Simulation summary

compound  case  functional  remark  electronic reaction energy ΔEr [eV]  Gibbs reaction energy at 200 °C, all gases at 1 bar each [eV]  Gibbs reaction energy at 300 °C, all gases at 1 bar each [eV]  Gibbs reaction energy at 400 °C, all gases at 1 bar each [eV]
reaction Ru(Me-amd)2(CO)2(g) + 10 H2O(g) → Ru(s) + 6 CO2(g) + 4 HCN(g) + 17 H2(g)  Me-amd: N,N'-dimethylacetamidinate  RPBE//rev-vdW-DF2  this method missed its lab check, putting depositions too far uphill  9.67  -2.98  -4.89  -6.84
reaction Mo(PhEt)2(g) → Mo(s) + 2 cyclo[C(CHCH2)CHCHCHCHCH](g) + 2 H2(g)  PhEt: ethylbenzene  r2SCAN+rVV10//rev-vdW-DF2  this method missed its lab check, putting depositions too far uphill  1.77  -0.93  -1.41  -1.88
reaction Rh(EtCp)(chd)(g) + 35/2 H2(g) → Rh(s) + 13 CH4(g)  chd: 1,3-cyclohexadiene  optB88-vdW//rev-vdW-DF2  this method missed its lab check, putting depositions too far uphill  -13.72  -8.89  -8.41  -7.87